First-principles data

[r2SCAN meta-GGA] cubic CoBe₃ (Fm-3m): V/N = 8.2 Å³ per atom
[HSE06+D3] orthorhombic Cu₂HgIn₂S₅ (C222₁): V/N = 21.4 Å³ per atom
[rev-vdW-DF2] tetragonal Al₂GeS (I-42d): V/N = 22.2 Å³ per atom
[r2SCAN+rVV10] orthorhombic AgMg₂AlS₄ (Pmn2₁): V/N = 21.8 Å³ per atom